DFT results

* trigonal terbium iron borate [P3_121]: r²SCAN+U average Tb Bader charge 2.29 e, average Fe Bader charge 2.02 e, average B Bader charge 2.42 e, average O Bader charge -1.50 e
* C2H2N6 [P21/c]: r²SCAN+rVV10 average C Bader charge 1.01 e, average H Bader charge 0.56 e, average N Bader charge -0.52 e
* monoclinic Mo4VTi [C2/m]: r²SCAN average Ti Bader charge 1.14 e, average V Bader charge 0.64 e, average Mo Bader charge -0.45 e
* monoclinic AgCuCs4As2 [C2/m]: r²SCAN+rVV10 average Cs Bader charge 0.69 e, average Cu Bader charge -0.12 e, average Ag Bader charge -0.25 e, average As Bader charge -1.19 e